Within r2SCAN, SrBa2TeO6 [No. 148] is found to have an E_f of -2.56 eV/atom.
Within r²SCAN+rVV10, CuYTe2 [No. 164] is found to have an E_f of -0.98 eV/atom.
InZn3Co12N3 [No. 166] was studied in r2SCAN, where its E_f equals 0.03 eV/atom.
Within r2SCAN, Zr3N2Cl2 [No. 194] is found to have an E_f of -1.89 eV/atom.
Within r2SCAN, VTa3Sb12O32 [No. 1] is found to have an E_f of -1.90 eV/atom.
Within r2SCAN, CoTiB3 [No. 63] is found to have an E_f of -0.75 eV/atom.
ScSiSe [P4/nmm] was studied in r2SCAN, where its E_f equals -1.13 eV/atom.
Ni5Li2O6 [No. 164] was studied in r²SCAN+U+rVV10, where its E_f equals -1.39 eV/atom.
Within r²SCAN+rVV10, Cu2SiSe3 [No. 9] is found to have an E_f of -0.34 eV/atom.
Zr2PdC [Cmcm] was studied in PBEsol, where its E_f equals -0.78 eV/atom.
Within r2SCAN, AuPd3N [No. 221] is found to have an E_f of 0.14 eV/atom.
Within r2SCAN, Mo8Pb7KO32 [No. 81] is found to have an E_f of -1.97 eV/atom.
Within HSEsol, SrCu2SnSe4 [Ama2] is found to have an E_f of -0.87 eV/atom.
MnCo2N3 [No. 9] was studied in r2SCAN, where its E_f equals -0.10 eV/atom.
AuInGa14O24 [P1] was studied in r²SCANh, where its E_f equals -1.92 eV/atom.
Within r2SCAN, BeZn2O3 [No. 44] is found to have an E_f of -2.02 eV/atom.
TiTa3Si2 [Cmmm] was studied in PBEsol, where its E_f equals -0.65 eV/atom.
Within r2SCAN, Sn5Fe6ScGe [No. 187] is found to have an E_f of -0.08 eV/atom.
Al8Mg3Sr3 [No. 71] was studied in r2SCAN, where its E_f equals -0.22 eV/atom.
Within r²SCANh, Hg4SeS3 [No. 31] is found to have an E_f of -0.25 eV/atom.
Within LDA, MoO3 [No. 15] is found to have an E_f of -2.17 eV/atom. Experimentally, MoO3 (molybdite, Pnma) has a formation enthalpy of -745.2 kJ/mol, or -1.931 eV/atom (298 K).
Within HSE06+D3, HgAgTeI [No. 51] is found to have an E_f of -0.21 eV/atom.
Within r²SCANh, BiRhHf14Ti8O48 [Cmm2] is found to have an E_f of -3.38 eV/atom.
Within r²SCAN+rVV10, InRbTeSe [No. 46] is found to have an E_f of -0.99 eV/atom.
Within r2SCAN, Ta2TiNaN4 [No. 166] is found to have an E_f of -1.30 eV/atom.
Within r2SCAN, In4BaO7 [No. 63] is found to have an E_f of -1.94 eV/atom.
Within r²SCAN+rVV10, BaBi2Ru8O24 [P21/m] is found to have an E_f of -1.26 eV/atom.
Pb2TlCl5 [No. 14] was studied in r²SCAN+rVV10, where its E_f equals -1.42 eV/atom.
Within HSE06, SnRa2O4 [No. 139] is found to have an E_f of -2.27 eV/atom.
Within r²SCAN+rVV10, AgCuInGaSe4 [I-4] is found to have an E_f of -0.53 eV/atom.
Within HSE06, FeLiSiO4 [No. 62] is found to have an E_f of -2.37 eV/atom.
Within r2SCAN, Zr3HfLiNaN6 [No. 151] is found to have an E_f of -1.62 eV/atom.